| Formula | Space group | Method | Result |
|---|---|---|---|
| cubic WN2 (tungsten dinitride) | Fd-3m | r2SCAN meta-GGA | mean vibrational wavenumber of the W sublattice 215 cm⁻¹; mean vibrational wavenumber of the N sublattice 492 cm⁻¹ |
| rhombohedral Lu6WO12 | R-3 | r2SCAN meta-GGA | mean vibrational wavenumber of the Lu sublattice 136 cm⁻¹; mean vibrational wavenumber of the W sublattice 187 cm⁻¹; mean vibrational wavenumber of the O sublattice 438 cm⁻¹ |
| Er(SeO3)Cl | Pnma | r2SCAN meta-GGA | mean vibrational wavenumber of the Er sublattice 132 cm⁻¹; mean vibrational wavenumber of the Se sublattice 260 cm⁻¹; mean vibrational wavenumber of the Cl sublattice 147 cm⁻¹; mean vibrational wavenumber of the O sublattice 436 cm⁻¹ |
| BaMg5Si3 | Cmcm | r2SCAN meta-GGA | mean vibrational wavenumber of the Ba sublattice 67 cm⁻¹; mean vibrational wavenumber of the Mg sublattice 219 cm⁻¹; mean vibrational wavenumber of the Si sublattice 225 cm⁻¹ |